Calculated properties

Crystal  Case  Functional  Remark  Result
reaction of W(NH2)Cl5 with NH3 to form W(NH2)2Cl4 and HCl in the gas phase  -  ωB97M-V//ωB97X-D3(BJ)  this method missed its lab check on transition metals' reaction enthalpies  H(products) − H(reactants) at 298 K -11.3 kJ mol⁻¹; ΔG_rxn (100 °C, 1 bar) -5.3 kJ mol⁻¹; ΔG_rxn (200 °C, 1 bar) -3.7 kJ mol⁻¹; ΔG_rxn (300 °C, 1 bar) -2.3 kJ mol⁻¹; ΔG_rxn (400 °C, 1 bar) -0.9 kJ mol⁻¹
reaction of Ni(CH2CHCH2)2 with HI to form Ni(CH2CHCH2)I and CH3CHCH2 in the gas phase  -  PBE0-D3(BJ)//ωB97X-D3(BJ)  the same calculation in ωB97M-V missed its lab check on transition metals' reaction enthalpies  H(products) − H(reactants) at 298 K -43.4 kJ mol⁻¹
reaction of SiBr(OH)3 with H2O to form Si(OH)4 and HBr in the gas phase  -  PW6B95-D3(BJ)//ωB97X-D3(BJ)  -  H(products) − H(reactants) at 298 K -21.7 kJ mol⁻¹
gas-phase reaction between RhCl(CO)2 and SiHCl yielding the insertion product Rh(SiHCl2)(CO)2  -  r2SCAN-D4//ωB97X-D3(BJ)  the same calculation in ωB97M-V missed its lab check on transition metals' reaction enthalpies; an atom bridges the metal and another atom in the product  H(products) − H(reactants) at 298 K -283.2 kJ mol⁻¹
addition reaction WOF4 + HCOOH → W(HCOO)(OH)F4 in the gas phase  -  ωB97M-V//ωB97X-D3(BJ)  not checked against measurements; a species has a lower isomer  H(products) − H(reactants) at 298 K 7.6 kJ mol⁻¹; ΔG_rxn (100 °C, 1 bar) 60.0 kJ mol⁻¹; ΔG_rxn (200 °C, 1 bar) 75.0 kJ mol⁻¹; ΔG_rxn (300 °C, 1 bar) 89.8 kJ mol⁻¹; ΔG_rxn (400 °C, 1 bar) 104.5 kJ mol⁻¹
ligand redistribution GaH2(CH3)(g) + SiH4(g) → GaH3(g) + SiH3CH3(g)  -  r2SCAN-D4//ωB97X-D3(BJ)  not checked against measurements  H(products) − H(reactants) at 298 K -7.9 kJ mol⁻¹
the gas-phase reaction Mo(MeCp)(CO)(NO) + Si(OH)(OSiH3)3 → MoH(OSi(OSiH3)3)(MeCp)(CO)(NO)  second reactant: a molecular model of a lone silanol; surface modeled: silica  PBE0-D3(BJ)//ωB97X-D3(BJ)  not checked against measurements; the path may end in a higher isomer of the product  H(products) − H(reactants) at 298 K -117.9 kJ mol⁻¹
reaction of B(CH3)2(OH) with H2O to form B(CH3)(OH)2 and CH4 in the gas phase  -  r2SCAN-D4//ωB97X-D3(BJ)  -  H(products) − H(reactants) at 298 K -133.9 kJ mol⁻¹
ligand redistribution RhF6(g) + Ga(CH3)3(g) → Rh(CH3)F5(g) + Ga(CH3)2F(g)  -  ωB97M-V//ωB97X-D3(BJ)  not checked against measurements; a species has a lower, rearranged form; a species is a high-lying quartet, not what would really form  H(products) − H(reactants) at 298 K -220.6 kJ mol⁻¹; ΔG_rxn (100 °C, 1 bar) -236.4 kJ mol⁻¹; ΔG_rxn (200 °C, 1 bar) -240.8 kJ mol⁻¹; ΔG_rxn (300 °C, 1 bar) -245.3 kJ mol⁻¹; ΔG_rxn (400 °C, 1 bar) -249.8 kJ mol⁻¹
the gas-phase oxidative addition Mo(C6H6)(CO)2 + CH3OH → MoH(C6H6)(CH3O)(CO)2  -  r2SCAN-D4//ωB97X-D3(BJ)  the same calculation in ωB97M-V missed its lab check on transition metals' reaction enthalpies; the path may end in a higher isomer of the product  H(products) − H(reactants) at 298 K -73.3 kJ mol⁻¹
homogeneous gas reaction in which IrCl(CO)2 oxidatively adds CH4 to afford IrH(CH3)Cl(CO)2  -  CCSD(T)//ωB97X-D3(BJ)  the same calculation in ωB97M-V missed its lab check on transition metals' reaction enthalpies  H(products) − H(reactants) at 298 K -1.0 kJ mol⁻¹
homogeneous gas reaction in which PtCl2(CO) oxidatively adds PH3 to afford PtH(PH2)Cl2(CO)  -  CCSD(T)//ωB97X-D3(BJ)  the same calculation in ωB97M-V missed its lab check on transition metals' reaction enthalpies; a species has a lower, rearranged form; the bond is only partly broken in the product  H(products) − H(reactants) at 298 K -91.0 kJ mol⁻¹
the gas-phase protolysis TaH2Cl3 + H2 → TaH3Cl2 + HCl  -  PW6B95-D3(BJ)//ωB97X-D3(BJ)  the same calculation in ωB97M-V missed its lab check on transition metals' reaction enthalpies  H(products) − H(reactants) at 298 K 144.9 kJ mol⁻¹
the gas-phase ligand exchange InF3 + SiH2Cl2 → InHF2 + SiHCl2F  -  PBE0-D3(BJ)//ωB97X-D3(BJ)  not checked against measurements  H(products) − H(reactants) at 298 K -126.5 kJ mol⁻¹
gas-phase abstraction Ti(CH3)2Cp2 + H → Ti(CH2)(CH3)Cp2 + H2  -  PBE0-D3(BJ)//ωB97X-D3(BJ)  the same calculation in ωB97M-V missed its lab check on transition metals' reaction enthalpies  H(products) − H(reactants) at 298 K -25.1 kJ mol⁻¹
gas-phase protolysis Pt(CH3)3Cp + PH3 → Pt(CH3)2(PH2)Cp + CH4  -  r2SCAN-D4//ωB97X-D3(BJ)  the same calculation in ωB97M-V missed its lab check on transition metals' reaction enthalpies  H(products) − H(reactants) at 298 K -90.8 kJ mol⁻¹
reaction of SiHCl2I with HI to form SiCl2I2 and H2 in the gas phase  -  PBE0-D3(BJ)//ωB97X-D3(BJ)  -  H(products) − H(reactants) at 298 K -60.2 kJ mol⁻¹
reaction of TiH2Cl2 with H2 to form TiH3Cl and HCl in the gas phase  -  r2SCAN-D4//ωB97X-D3(BJ)  the same calculation in ωB97M-V missed its lab check on transition metals' reaction enthalpies  H(products) − H(reactants) at 298 K 209.9 kJ mol⁻¹
the gas-phase protolysis MoH(O)2Br + H2 → MoH2(O)2 + HBr  -  CCSD(T)//ωB97X-D3(BJ)  the same calculation in ωB97M-V missed its lab check on transition metals' reaction enthalpies  H(products) − H(reactants) at 298 K 148.5 kJ mol⁻¹
ligand redistribution MoH2Cl2(g) + BH3(g) → MoH3Cl(g) + BH2Cl(g)  -  CCSD(T)//ωB97X-D3(BJ)  not checked against measurements  H(products) − H(reactants) at 298 K 58.0 kJ mol⁻¹
reaction Si(CH3)3(N(CH3)2) + PH3 → CH3Si(CH3)2PH2 + HN(CH3)2 in the gas phase  -  CCSD(T)//ωB97X-D3(BJ)  -  H(products) − H(reactants) at 298 K 38.9 kJ mol⁻¹
gas-phase protolysis Hf(N(CH3)2)4 + CH3CH(CH3)OH → Hf(CH3CH(CH3)O)(N(CH3)2)3 + HN(CH3)2  -  r2SCAN-D4//ωB97X-D3(BJ)  the same calculation in ωB97M-V missed its lab check on transition metals' reaction enthalpies  H(products) − H(reactants) at 298 K -76.1 kJ mol⁻¹
homogeneous gas reaction in which Mo(CH2CHCHCH2)2 oxidatively adds HI to afford MoH(CH2CHCHCH2)2I  -  ωB97M-V//ωB97X-D3(BJ)  this method missed its lab check on transition metals' reaction enthalpies; a species has a lower, rearranged form  H(products) − H(reactants) at 298 K -178.0 kJ mol⁻¹; ΔG_rxn (100 °C, 1 bar) -114.6 kJ mol⁻¹; ΔG_rxn (200 °C, 1 bar) -97.2 kJ mol⁻¹; ΔG_rxn (300 °C, 1 bar) -79.8 kJ mol⁻¹; ΔG_rxn (400 °C, 1 bar) -62.3 kJ mol⁻¹
ligand redistribution AlF3(g) + In(CH3)3(g) → Al(CH3)F2(g) + In(CH3)2F(g)  -  ωB97M-V//ωB97X-D3(BJ)  not checked against measurements  H(products) − H(reactants) at 298 K 41.7 kJ mol⁻¹; ΔG_rxn (100 °C, 1 bar) 39.2 kJ mol⁻¹; ΔG_rxn (200 °C, 1 bar) 38.5 kJ mol⁻¹; ΔG_rxn (300 °C, 1 bar) 37.7 kJ mol⁻¹; ΔG_rxn (400 °C, 1 bar) 37.0 kJ mol⁻¹
ligand redistribution Rh(CH2CHCH2)(CO)2(g) + SiCl(CH3)3(g) → RhCl(CO)2(g) + Si(CH2CHCH2)(CH3)3(g)  -  r2SCAN-D4//ωB97X-D3(BJ)  not checked against measurements  H(products) − H(reactants) at 298 K 140.3 kJ mol⁻¹
ligand redistribution SnCl2(g) + AlI3(g) → SnClI(g) + AlClI2(g)  -  CCSD(T)//ωB97X-D3(BJ)  not checked against measurements  H(products) − H(reactants) at 298 K -23.7 kJ mol⁻¹
reaction of Nb(NH2)3Cl2 with NH3 to form Nb(NH2)4Cl and HCl in the gas phase  -  PBE0-D3(BJ)//ωB97X-D3(BJ)  the same calculation in ωB97M-V missed its lab check on transition metals' reaction enthalpies  H(products) − H(reactants) at 298 K 65.9 kJ mol⁻¹
ligand redistribution Ti(CH3)Cl3(g) + SiCl4(g) → TiCl4(g) + SiCl3CH3(g)  -  r2SCAN-D4//ωB97X-D3(BJ)  not checked against measurements  H(products) − H(reactants) at 298 K -94.5 kJ mol⁻¹
the gas-phase ligand exchange PtH2(MeCp)(CH3) + BH3 → PtH3(MeCp) + BH2CH3  -  CCSD(T)//ωB97X-D3(BJ)  not checked against measurements  H(products) − H(reactants) at 298 K -72.7 kJ mol⁻¹
the gas-phase abstraction Al(N(CH3)2)3 + O → Al(CH3NCH2)(N(CH3)2)2 + OH  -  PBE0-D3(BJ)//ωB97X-D3(BJ)  -  H(products) − H(reactants) at 298 K -58.5 kJ mol⁻¹
ligand redistribution Ti(CH3)3F(g) + Al(CH3)3(g) → Ti(CH3)4(g) + Al(CH3)2F(g)  -  ωB97M-V//ωB97X-D3(BJ)  not checked against measurements  H(products) − H(reactants) at 298 K 31.3 kJ mol⁻¹; ΔG_rxn (100 °C, 1 bar) 30.9 kJ mol⁻¹; ΔG_rxn (200 °C, 1 bar) 30.6 kJ mol⁻¹; ΔG_rxn (300 °C, 1 bar) 30.3 kJ mol⁻¹; ΔG_rxn (400 °C, 1 bar) 30.0 kJ mol⁻¹
gas-phase protolysis Ni(CH2CHCH2)Cp + HN(CH3)2 → Ni(N(CH3)2)Cp + CH3CHCH2  -  PW6B95-D3(BJ)//ωB97X-D3(BJ)  the same calculation in ωB97M-V missed its lab check on transition metals' reaction enthalpies  H(products) − H(reactants) at 298 K 34.3 kJ mol⁻¹